Simulation summary

ordered Mg0.5Cd0.25Zn0.25O [Pm] (+1.6% (001) biaxial strain) was studied in GGA-PBEsol, where its strain energy per atom equals 2.919 meV atom⁻¹ and its direction-averaged in-plane stress σip (positive for tension) equals 2.414 GPa. Within PET-OMAD-S (machine-learned potential), Cd6S3Se2Te [P31m] (+3% [1-100] uniaxial strain) is found to have a strain energy per atom of 3.002 meV atom⁻¹ and a tension-positive uniaxial stress of 1.226 GPa.